Calculated properties

Compound & Symmetry & Case & Functional & Remark & Result \\
\hline
pyrite-type osmium diselenide & - & bromine dopant on a selenium site, substituted fraction x = 1/16 & r2SCAN meta-GGA & doubtful: it includes the strain energy of another functional's geometry & substitution energy 1.3 eV \\
GeTe & Pnma & (001) surface, 4.3 Å film & DFT-LDA & doubtful: it includes the strain energy of another functional's geometry & surface energy 0.4 J/m² \\